Relaxed structures from a DFT study of B on C's site next to Si on C's site in C (Fd-3m)

They can include metastable forms, forms that only their symmetry keeps from distorting, and reference structures, such as a clean host or a free molecule. Many lattices were held, and may come from another functional. Learned potentials proposed many of the starting structures, and made any amorphous part.

A supercell with the defect (1 B, 214 C and 1 Si atoms, net moment 1 μB), relaxed in HSE06:
216
Lattice="0 0 10.6793 0 -10.6793 0 10.6793 0 0" pbc="T T T"
C 0.442 -10.236 0.445
C 4.007 -10.234 0.444
C 7.566 -10.235 0.443
C 2.224 -8.46 0.443
C 5.798 -8.468 0.441
C 9.33 -8.469 0.443
C 0.405 -6.716 0.434
C 4.047 -6.716 0.396
C 7.564 -6.676 0.444
C 5.79 -4.893 0.443
C 9.339 -4.896 0.446
C 4.047 -3.075 0.433
C 7.566 -3.112 0.445
C 2.226 -1.329 0.446
C 5.799 -1.32 0.442
C 9.335 -1.325 0.447
Si 2.234 -4.903 0.454
C 0.416 -3.086 0.458
C 6.681 -9.35 1.334
C 10.225 -9.352 1.336
C 3.114 -9.347 1.334
C 1.317 -7.587 1.34
C 4.919 -7.589 1.33
C 8.45 -7.568 1.334
C 6.677 -5.784 1.334
C 10.223 -5.786 1.336
C 4.917 -3.986 1.339
C 8.452 -4.003 1.337
C 3.116 -2.213 1.336
C 6.683 -2.216 1.336
C 10.214 -2.204 1.338
C 1.333 -0.442 1.337
C 4.898 -0.441 1.334
C 8.45 -0.441 1.336
B 3.289 -5.96 1.509
C 1.236 -3.906 1.456
C 2.224 -10.234 2.226
C 5.786 -10.233 2.225
C 9.339 -10.235 2.226
C 0.432 -8.467 2.225
C 4.006 -8.461 2.225
C 7.564 -8.456 2.225
C 5.791 -6.675 2.225
C 9.338 -6.677 2.227
C 7.564 -4.894 2.226
C 5.797 -3.102 2.225
C 9.334 -3.11 2.231
C 0.44 -1.325 2.231
C 4.007 -1.329 2.227
C 7.566 -1.33 2.226
C 2.176 -6.716 2.266
C 0.405 -4.883 2.266
C 4.046 -4.846 2.265
C 2.214 -3.075 2.266
C 1.331 -9.349 3.118
C 4.896 -9.346 3.116
C 8.452 -9.345 3.116
C 3.11 -7.589 3.139
C 6.676 -7.566 3.116
C 10.229 -7.567 3.117
C 1.316 -5.79 3.136
C 4.919 -5.78 3.138
C 8.45 -5.784 3.118
C 3.12 -3.986 3.136
C 6.679 -4 3.118
C 10.207 -4.003 3.141
C 1.333 -2.198 3.141
C 4.897 -2.219 3.117
C 8.451 -2.22 3.118
C 3.115 -0.441 3.118
C 6.675 -0.443 3.116
C 10.23 -0.441 3.118
C 0.442 -10.234 4.008
C 4.005 -10.233 4.006
C 7.563 -10.233 4.005
C 2.222 -8.468 4.018
C 5.784 -8.454 4.004
C 9.341 -8.456 4.005
C 0.432 -6.675 4.017
C 4.005 -6.675 4.01
C 7.564 -6.675 4.006
C 2.224 -4.893 4.01
C 5.798 -4.891 4.017
C 9.33 -4.893 4.019
C 0.439 -3.109 4.016
C 4.005 -3.102 4.017
C 7.565 -3.111 4.008
C 2.223 -1.32 4.019
C 5.786 -1.331 4.005
C 9.343 -1.333 4.007
C 3.114 -9.35 4.9
C 6.674 -9.344 4.894
C 10.232 -9.345 4.895
C 1.331 -7.568 4.899
C 4.896 -7.566 4.896
C 8.452 -7.566 4.894
C 3.114 -5.784 4.896
C 6.68 -5.784 4.9
C 10.225 -5.786 4.902
C 1.333 -4.003 4.899
C 4.898 -4.001 4.899
C 8.449 -4.004 4.901
C 3.116 -2.216 4.902
C 6.675 -2.222 4.895
C 10.231 -2.222 4.9
C 1.334 -0.44 4.901
C 4.896 -0.443 4.894
C 8.453 -0.444 4.895
C 2.224 -10.235 5.785
C 5.785 -10.233 5.783
C 9.343 -10.235 5.785
C 0.442 -8.458 5.784
C 4.005 -8.456 5.783
C 7.563 -8.455 5.783
C 2.224 -6.676 5.784
C 5.786 -6.675 5.783
C 9.339 -6.676 5.785
C 0.442 -4.895 5.786
C 4.007 -4.894 5.784
C 7.566 -4.893 5.785
C 2.225 -3.112 5.786
C 5.788 -3.111 5.784
C 9.343 -3.113 5.787
C 0.443 -1.333 5.787
C 4.007 -1.33 5.785
C 7.565 -1.333 5.785
C 1.334 -9.351 6.669
C 4.896 -9.344 6.672
C 8.453 -9.346 6.673
C 3.115 -7.568 6.67
C 6.675 -7.566 6.672
C 10.23 -7.568 6.671
C 1.333 -5.787 6.671
C 4.898 -5.784 6.67
C 8.45 -5.786 6.67
C 3.117 -4.003 6.671
C 6.681 -4.004 6.669
C 10.232 -4.005 6.674
C 1.335 -2.223 6.674
C 4.899 -2.221 6.67
C 8.456 -2.224 6.675
C 3.116 -0.441 6.67
C 6.676 -0.444 6.673
C 10.233 -0.446 6.675
C 2.223 -8.469 7.55
C 5.799 -4.893 7.55
C 0.443 -10.237 7.563
C 4.007 -10.235 7.559
C 7.565 -10.235 7.563
C 5.786 -8.455 7.56
C 9.343 -8.457 7.562
C 0.44 -6.681 7.554
C 4.007 -6.677 7.558
C 7.566 -6.676 7.559
C 2.226 -4.896 7.559
C 9.335 -4.897 7.554
C 0.445 -3.115 7.564
C 4.012 -3.11 7.554
C 7.567 -3.113 7.563
C 2.227 -1.325 7.554
C 5.788 -1.333 7.562
C 9.345 -1.335 7.565
C 3.116 -9.352 8.445
C 1.334 -7.591 8.427
C 4.897 -7.567 8.448
C 8.451 -7.569 8.45
C 3.117 -5.786 8.443
C 6.683 -5.786 8.445
C 10.214 -5.788 8.434
C 1.338 -4.007 8.449
C 4.922 -4.004 8.427
C 3.119 -2.204 8.434
C 4.899 -0.441 8.45
C 10.231 -9.35 8.451
C 6.675 -9.345 8.451
C 8.454 -4.005 8.452
C 6.681 -2.222 8.451
C 10.236 -2.226 8.456
C 1.335 -0.445 8.452
C 8.456 -0.446 8.453
C 2.225 -10.236 9.341
C 5.788 -10.234 9.341
C 9.343 -10.237 9.342
C 0.44 -8.466 9.338
C 4.006 -8.467 9.332
C 7.565 -8.458 9.341
C 2.214 -6.716 9.304
C 5.797 -6.675 9.332
C 9.334 -6.681 9.339
C 0.416 -4.908 9.316
C 4.047 -4.884 9.304
C 7.566 -4.895 9.341
C 2.239 -3.086 9.315
C 5.796 -3.109 9.338
C 9.344 -3.115 9.344
C 0.445 -1.334 9.344
C 4.012 -1.325 9.339
C 7.567 -1.333 9.342
C 1.236 -5.906 10.135
C 3.236 -3.906 10.135
C 8.449 -9.351 10.233
C 1.333 -9.349 10.232
C 4.898 -9.349 10.23
C 3.12 -7.586 10.216
C 6.679 -7.568 10.23
C 10.207 -7.592 10.233
C 4.917 -5.79 10.216
C 8.452 -5.787 10.232
C 6.68 -4.003 10.232
C 10.229 -4.007 10.237
C 1.337 -2.219 10.237
C 4.922 -2.198 10.232
C 8.454 -2.223 10.234
C 3.117 -0.442 10.232
C 6.682 -0.44 10.233
C 10.232 -0.445 10.234
